Formula	Space group	Functional	Electrical resistivity due to phonon scattering at room temperature in the direction of highest conductivity, calculated with r²SCAN [μΩ cm]	Maximum-to-minimum directional resistivity ratio from the r²SCAN functional	Ziman resistivity ρ_e-ph at T = 77 K (r²SCAN) [μΩ cm]	Temperature coefficient of the phonon-limited resistivity at room temperature in r2SCAN [% per K]	Electron transport lifetime τ_tr at room temperature (Drude model, r2SCAN) [fs]	Intraband plasma energy at the r2SCAN level [eV]
Ru₂VGa	Fm3̄m, #225	r2SCAN	24.28	1	2.84	0.378	44.2	2.14
LaPtGe	I4₁md, #109	r2SCAN	117.84	1.06	25.71	0.343	4.4	3.02